r²SCAN+D3(BJ) gives InSbSeTe2 (space group R3m) (under an applied pressure of 4 GPa) a R at 589 nm of 51.62 %, a RI at 589 nm of 4.300, an extinction coefficient at 589 nm of 2.731, a RI at 193 nm of 1.294 and an extinction coefficient at 193 nm of 1.790.

PBEsol predicts that ZrRuSi (space group P-62m) has a R at 589 nm of 56.16 %, a RI at 589 nm of 4.187, an extinction coefficient at 589 nm of 3.361, a RI at 193 nm of 1.972 and an extinction coefficient at 193 nm of 1.846.

MS0 gives Hf2NbB4 (space group Immm) a R at 589 nm of 52.69 %, a RI at 589 nm of 3.454, an extinction coefficient at 589 nm of 3.060, a RI at 193 nm of 2.138 and an extinction coefficient at 193 nm of 2.014.

PBEsol gives ZrCoPtAl (space group F-43m) a R at 589 nm of 49.83 %, a RI at 589 nm of 3.652, an extinction coefficient at 589 nm of 2.734, a RI at 193 nm of 1.821 and an extinction coefficient at 193 nm of 2.206.

PBEsol predicts that Cr4NiGaC2 (space group P-6m2) (-0.75% uniaxial strain along [11-20]) has a R at 589 nm of 59.08 %, a RI at 589 nm of 3.383, an extinction coefficient at 589 nm of 3.722, a RI at 193 nm of 1.665 and an extinction coefficient at 193 nm of 2.878.

r²SCAN+rVV10 gives TaPt (space group Pm-3m) a R at 589 nm of 83.23 %, a RI at 589 nm of 0.653, an extinction coefficient at 589 nm of 3.585, a RI at 193 nm of 2.379 and an extinction coefficient at 193 nm of 2.754.

PBEsol gives TiRuCo2Si5 (space group P3m1) a R at 589 nm of 52.88 %, a RI at 589 nm of 3.731, an extinction coefficient at 589 nm of 3.047, a RI at 193 nm of 1.966 and an extinction coefficient at 193 nm of 2.664.

SOGGA11 predicts that Ti2TaAl3 (space group Cmmm) has a R at 589 nm of 51.60 %, a RI at 589 nm of 3.052, an extinction coefficient at 589 nm of 2.967, a RI at 193 nm of 1.509 and an extinction coefficient at 193 nm of 2.947.

BEEF-vdW gives ordered SnSSe0.5Te0.5 (space group P2_1/m) a R at 589 nm of 34.62 %, a RI at 589 nm of 3.281, an extinction coefficient at 589 nm of 1.321, a RI at 193 nm of 1.395 and an extinction coefficient at 193 nm of 2.310.

PBEsol predicts that ordered PbZnSe0.5Te1.5 (space group P-4m2) has a R at 589 nm of 41.13 %, a RI at 589 nm of 3.943, an extinction coefficient at 589 nm of 1.535, a RI at 193 nm of 1.266 and an extinction coefficient at 193 nm of 1.994.

PBEsol predicts that Pb3Au2Zn2P4 (space group P-3m1) (shear strain of +1.2% between the [11-20] and [0001] directions) has a R at 589 nm of 56.22 %, a RI at 589 nm of 4.322, an extinction coefficient at 589 nm of 3.341, a RI at 193 nm of 1.028 and an extinction coefficient at 193 nm of 2.080.

r²SCAN gives NaLi2MoO4 (space group P-421m) a R at 589 nm of 21.01 %, a RI at 589 nm of 2.626, a RI at 193 nm of 1.658 and an extinction coefficient at 193 nm of 1.294.

LDA predicts that NbIr (space group P4/mmm) has a R at 589 nm of 59.70 %, a RI at 589 nm of 4.752, an extinction coefficient at 589 nm of 3.752, a RI at 193 nm of 1.176 and an extinction coefficient at 193 nm of 2.684.

r²SCAN predicts that PdCu (space group R-3m) (at 3 GPa) has a R at 589 nm of 65.65 %, a RI at 589 nm of 2.133, an extinction coefficient at 589 nm of 3.876, a RI at 193 nm of 1.095 and an extinction coefficient at 193 nm of 1.649.

PBEsol predicts that alpha-tungsten monoboride (uniaxial [100] strain of +4.5%) has a R at 589 nm of 61.17 %, a RI at 589 nm of 3.446, an extinction coefficient at 589 nm of 3.967, a RI at 193 nm of 2.181 and an extinction coefficient at 193 nm of 2.574.

PBEsol gives Ni2SnSb (space group P-6m2) (+1.5% (11-20) biaxial strain) a R at 589 nm of 54.92 %, a RI at 589 nm of 2.519, an extinction coefficient at 589 nm of 3.157, a RI at 193 nm of 1.131 and an extinction coefficient at 193 nm of 2.153.